The Mn–Mn solute pair (both atoms on Mo lattice sites) in Mo (Im-3m) (108-site supercell, 2.78 Å apart, on lattice sites 2.73 Å apart, sharing no host neighbours, parallel moments) was studied in r2SCAN meta-GGA (remark: this method missed its lab check on indium's pairs in Cu and Ag; the functionals find different magnetic states; this functional magnetizes the host in some of these cells, perhaps spuriously), where its binding energy (positive if they attract) equals 0.053 eV.